Os3MnLa5O16 (space group P-1) | r2SCAN+U | elastic constant (C24) -0.7 GPa | elastic constant (C25) 5.6 GPa | elastic constant (C26) -11.5 GPa | elastic constant (C34) -5.7 GPa | elastic constant (C35) 2.4 GPa | elastic constant (C36) -10.0 GPa
PdAl5 (space group I4/mcm) | DFT (r2SCAN) | elastic constant (C11) 183 GPa | elastic constant (C12) 48.3 GPa | elastic constant (C13) 56.9 GPa | elastic constant (C33) 229 GPa | elastic constant (C44) 45.0 GPa | elastic constant (C66) 42.7 GPa
ordered RbMg0.5Cd0.5F3 (space group Fm-3m) | DFT (r2SCAN) | elastic constant (C11) 131 GPa | elastic constant (C12) 41.2 GPa | elastic constant (C44) 31.7 GPa
In2Ir2RhMgY3 (space group Amm2) | DFT (r2SCAN) | elastic constant (C11) 130 GPa | elastic constant (C12) 87.8 GPa | elastic constant (C13) 96.4 GPa | elastic constant (C22) 150 GPa | elastic constant (C23) 85.1 GPa | elastic constant (C33) 146 GPa
Ga5PtLa (space group P4/mmm) | DFT (r2SCAN) | elastic constant (C11) 167 GPa | elastic constant (C12) 35.3 GPa | elastic constant (C13) 49.5 GPa | elastic constant (C33) 161 GPa | elastic constant (C44) 42.2 GPa | elastic constant (C66) 38.2 GPa
layered perovskite MgRb2F4 | DFT (r2SCAN) | elastic constant (C11) 90.4 GPa | elastic constant (C12) 32.2 GPa | elastic constant (C13) 25.2 GPa | elastic constant (C33) 80.4 GPa | elastic constant (C44) 13.3 GPa | elastic constant (C66) 39.4 GPa
FeGeO3 clinopyroxene | r2SCAN+U | elastic constant (C11) 207 GPa | elastic constant (C12) 92.4 GPa | elastic constant (C13) 84.3 GPa | elastic constant (C22) 176 GPa | elastic constant (C23) 100 GPa | elastic constant (C33) 239 GPa
Mo4W5Ta (space group P4/mmm) | DFT (r2SCAN) | elastic constant (C11) 509 GPa | elastic constant (C12) 182 GPa | elastic constant (C13) 182 GPa | elastic constant (C33) 502 GPa | elastic constant (C44) 122 GPa | elastic constant (C66) 122 GPa
Al2Ir2CoFeTi2 (space group P-4m2) | DFT (r2SCAN) | elastic constant (C11) 398 GPa | elastic constant (C12) 112 GPa | elastic constant (C13) 149 GPa | elastic constant (C33) 360 GPa | elastic constant (C44) 144 GPa | elastic constant (C66) 105 GPa
NaScS2O8 (space group C2/m) | DFT (r2SCAN) | elastic constant (C11) 74.0 GPa | elastic constant (C12) 31.0 GPa | elastic constant (C13) 10.9 GPa | elastic constant (C22) 148 GPa | elastic constant (C23) 24.6 GPa | elastic constant (C33) 41.0 GPa
Ni2TaSe2S (space group P21/m) | r2SCAN+rVV10 | elastic constant (C44) 53.4 GPa | elastic constant (C55) 26.8 GPa | elastic constant (C66) 21.2 GPa | elastic constant (C15) 6.9 GPa | elastic constant (C25) 14.1 GPa | elastic constant (C35) 38.5 GPa
V2NiS4 (space group C2/m) | DFT (r2SCAN) | elastic constant (C46) 2.1 GPa
Sr2AuAl7 (space group P-4m2) | DFT (r2SCAN) | elastic constant (C11) 103 GPa | elastic constant (C12) 38.0 GPa | elastic constant (C13) 40.7 GPa | elastic constant (C33) 130 GPa | elastic constant (C44) 35.9 GPa | elastic constant (C66) 36.0 GPa
SnInF7 (space group P21/c) | DFT (r2SCAN) | elastic constant (C46) -17.5 GPa
Ir3Fe (space group Imm2) | DFT (r2SCAN) | elastic constant (C11) 578 GPa | elastic constant (C12) 174 GPa | elastic constant (C13) 193 GPa | elastic constant (C22) 561 GPa | elastic constant (C23) 196 GPa | elastic constant (C33) 538 GPa
IrY3 (space group Pnma) | DFT (r2SCAN) | elastic constant (C44) 8.3 GPa | elastic constant (C55) 34.2 GPa | elastic constant (C66) 34.1 GPa
Mg3Se2S (space group Immm) | DFT (r2SCAN) | elastic constant (C44) 51.6 GPa | elastic constant (C55) 45.9 GPa | elastic constant (C66) 51.9 GPa
FeGeF4 (space group C2/c) | r2SCAN+U+rVV10 | elastic constant (C44) 5.3 GPa | elastic constant (C55) 17.7 GPa | elastic constant (C66) 15.1 GPa | elastic constant (C15) 5.1 GPa | elastic constant (C25) -0.4 GPa | elastic constant (C35) 5.9 GPa
SnRbCsS3 (space group C2/m) | r2SCAN+rVV10 | elastic constant (C11) 32.8 GPa | elastic constant (C12) 5.6 GPa | elastic constant (C13) 15.6 GPa | elastic constant (C22) 39.1 GPa | elastic constant (C23) 6.4 GPa | elastic constant (C33) 39.3 GPa
PdNTe (space group P21/c) | r2SCAN+rVV10 | elastic constant (C46) -3.8 GPa
Ag2AsS2 (space group Pc) | DFT (r2SCAN) | elastic constant (C44) 15.8 GPa | elastic constant (C55) 12.0 GPa | elastic constant (C66) 16.5 GPa | elastic constant (C15) 1.8 GPa | elastic constant (C25) -2.7 GPa | elastic constant (C35) -1.9 GPa
C28H24CoN18 (space group P-1) | r2SCAN+rVV10 | elastic constant (C44) 8.5 GPa | elastic constant (C55) 6.2 GPa | elastic constant (C66) 9.8 GPa | elastic constant (C14) 1.8 GPa | elastic constant (C15) -1.8 GPa | elastic constant (C16) -2.2 GPa
Mo5Ti (space group Cmmm) | DFT (r2SCAN) | elastic constant (C11) 383 GPa | elastic constant (C12) 149 GPa | elastic constant (C13) 207 GPa | elastic constant (C22) 429 GPa | elastic constant (C23) 148 GPa | elastic constant (C33) 383 GPa
Ir3Co3Ta2 (space group Pmmm) | DFT (r2SCAN) | elastic constant (C11) 339 GPa | elastic constant (C12) 183 GPa | elastic constant (C13) 207 GPa | elastic constant (C22) 384 GPa | elastic constant (C23) 232 GPa | elastic constant (C33) 414 GPa